Simulation summary

## InPS4 (I-4)
PBEsol results
Debye temperature derived from elastic moduli: 228.9 K